DFT results

According to r²SCAN, Heusler SnZrCo2 has an enthalpy of formation of -0.40 eV per atom.
According to r2SCAN+U, alpha-MoFeO4 [C2/m, no. 12] has a hole effective mass at 14° from the a* axis of 11 m0, a m_h* (∥ b) of 11 m0 and a hole mass 14° off the c-axis of 13 m0.
At the r²SCAN level, CuPt4Sr2Ge3 [P-4m2, no. 115] shows an EFG tensor eigenvalue V_zz for Sr of 0.77 ×10²¹ V/m², a Sr-site field-gradient asymmetry parameter of 0.85, a magnitude of C_Q(Sr) of 5.71 MHz, a highest zero-field quadrupole resonance frequency of the Sr nuclei of 0.893 MHz, an EFG tensor eigenvalue V_zz for Cu of 0.97 ×10²¹ V/m² and a Cu-site field-gradient asymmetry parameter of 0.00.
According to r²SCAN, Nb12Au3Al [Pmmm] has a closest Nb–Nb contact distance of 2.54 angstrom, a first-neighbor distance r(Nb–Al) of 2.86 angstrom and a first-neighbor distance r(Nb–Au) of 2.89 angstrom.
At the r2SCAN+rVV10 level, Bi12Ni4Ba [Im-3, no. 204] shows a lightness in the CIE L*a*b* color space of 82, a CIELAB a* (+ red, − green) of 4, a CIELAB b* (+ yellow, − blue) of 0.00 and a CIELAB chroma C* of 4.
According to r²SCAN, WSnCu6S8 [F-43m, no. 216] has a B/G of 2.52, a longitudinal sound velocity v_L of 4.43 km/s, a shear-wave speed c_s of 2.26 km/s, a Debye-averaged speed of sound of 2.53 km/s, a T_D of 279 K and a glass limit of κ_lat of 0.68 W m-1 K-1.
At the r2SCAN+rVV10 level, C13H12MnN8 [P-1, no. 2] shows a mean Mn Bader volume of 10.4 Å³, a mean C Bader volume of 10.5 Å³, a mean N Bader volume of 14.0 Å³ and a mean H Bader volume of 6.2 Å³.
At the r2SCAN+rVV10 level, ReTl2KCl8 [P2/m, no. 10] shows a first-neighbor distance r(Re–Cl) of 2.30 angstrom, a first-neighbor distance r(Tl–Cl) of 2.86 angstrom and a first-neighbor distance r(K–Cl) of 3.17 angstrom.
At the r²SCAN level, Rh4Fe3Mn [P4/mmm, no. 123] shows a μ_Mn of 3.95 μB and a μ_Rh of 1.07 μB.
According to r2SCAN+U shifted to the HSE06 gap, Cu5Mn2O10 [P-1] has a refractive index n (λ → ∞) of 2.49, an ε_∞ of 6.18, a refractive index at 589 nm of 2.74, a long-wavelength Δn of 0.323, a birefringence (λ = 589 nm) of 0.421 and an Abbe no. of 5.8.
According to r2SCAN+U, CaGeVO5 [C2/c] has an effective electron mass at 3° to the c direction of 0.75 m0 and a conduction-band effective mass 3° off the bc-plane normal of 3.6 m0.
At the r²SCAN level, Ti2Sr2As2OF2 [I4/mmm, no. 139] shows an effective mass of holes in the a–b plane of 1.7 m0 and a m_h* along c of 16 m0.